r2SCAN gives orthorhombic In$_2$O$_5$Pb (Pnma, no. 62) (no spin) a formation energy of -1.43 eV/atom.
r2SCAN gives orthorhombic C$_2$TaZr$_2$ (Fddd, no. 70) a formation energy of -0.83 eV/atom.